First-principles data

We ran GGA-PBEsol on tantalum technetium germanide (Ta11TcGe24) (C222, orthorhombic) and found that its bulk modulus is 167 GPa. We ran r²SCAN on the Sr-In compound Sr4In (P2_1/c, monoclinic) and found that its heat of formation is -0.3 eV/atom. When RbIr2B2 (I4/mmm) is calculated with r2SCAN+rVV10, the average volume per atom is 19 Å³ per atom. When Mo2Pd (C2/m) (no spin) is calculated with r²SCAN, the average volume per atom is 15 Å³ per atom.